Computed values

r2SCAN + spin-orbit coupling gives SrGeI4 (C2/m, monoclinic) a r2SCAN gap with the coupling of 2.43 eV.